DFT results

ZrMoNb2N4 in P-6m2 by PET-OMAD-S (machine-learned potential) (remark: without LO-TO splitting) -> top zone-centre optical mode 646 cm^-1
B2 TiRu, under biaxial strain of +1% in the (110) plane by PET-OMat-S (machine-learned potential) (remark: without LO-TO splitting) -> top zone-centre optical mode 212 cm^-1
CuAu-ordered Ga2AsP in P-4m2 by PET-OMAD-S (machine-learned potential) (remark: without LO-TO splitting) -> top zone-centre optical mode 340 cm^-1
YCo2Si2 in I4/mmm by PET-OMAD-S (machine-learned potential) (remark: without LO-TO splitting) -> top zone-centre optical mode 415 cm^-1